Simulation summary

r²SCAN run on B3NP2 in Imm2, (100) surface, 9.0 Å film finished: surface energy = 1.14 J/m²
GGA-PBE run on AlGaN2 in Pca2_1, (100) surface, 8.2 Å film finished: surface energy = 1.82 J/m²
GGA-PBE run on hcp Zn in P63/mmc, (10-10) surface, 9.1 Å film finished: surface energy = 0.65 J/m²; vs expt.: Zn (P63/mmc): mean surface energy = 0.83 J/m² (solid at melting point)
PET-OMAD-S (machine-learned potential) run on NbP in P-6m2, (11-20) surface, 4.9 Å film finished: surface energy = 2.32 J/m²